First-principles data

## hydroxylated anatase TiO2(001), with 4.7 terminal OH per nm², surface Ti atom (bonded to 4 O, and to 2 F of the adsorbate; 1.7 Å below the adsorbate-free surface's top heavy atom) beside reacted NF3 (split into NO (with O from the slab, with no bond to the surface) and 3 × F (on Ti)), coverage 0.78 per nm²
r²SCAN on r²SCAN+rVV10 geometries results
remark: the real surface's full reconstruction is left out; other products may be lower; less sure, as electrons probably drifted into a level that the hole pulls down
Bader charge of Ti (with the core hole, counting its charge): 2.18 e